Q: What does r²SCAN give for Mn5Zn2Si in I4/mmm (remark: the magnetic order is undecided)?
A: The net magnetization is 0.94 μB per atom.

Q: What does r²SCAN give for Mn4N3 in I4/mmm?
A: The net magnetization is 0.11 μB per atom.

Q: What does r2SCAN+rVV10 give for lithium thioindate in Pna21?
A: The net magnetization is 0.00 μB per atom.

Q: What does r²SCAN give for Sr8Bi5I in I-4?
A: The net magnetization is 0.00 μB per atom.

Task: estimate the r²SCAN result for RbBSe3 in P21/c.
Answer: net magnetization 0.00 μB per atom

Task: estimate the r2SCAN+rVV10 result for monoclinic zinc diarsenide.
Answer: net magnetization 0.00 μB per atom

Q: What does r²SCAN give for half-Heusler hafnium nickel tin?
A: The net magnetization is 0.00 μB per atom.

Q: What does r²SCAN give for Zr2ZnIn3 in Cmmm?
A: The net magnetization is 0.00 μB per atom.

Task: estimate the r²SCAN result for Ca7CuPt24O48 in Cmmm (remark: the magnetic order is undecided).
Answer: net magnetization 0.01 μB per atom

Q: What does r²SCAN give for PaSc3Ru3 in I4mm?
A: The net magnetization is 0.00 μB per atom.

Task: estimate the HSE06+D3 result for InSb15Br48 in Cm.
Answer: net magnetization 0.00 μB per atom

Task: estimate the r²SCAN result for Rb2Au17 in R-3m.
Answer: net magnetization 0.00 μB per atom